First-principles data

formula; symmetry; system; functional; remark; shortest Li–B bond length, q = -1 [Å]
tetraboron carbide; Cm; Li interstitial (Liᵢ); DFT (r2SCAN); this charge state isn't settled; 1.92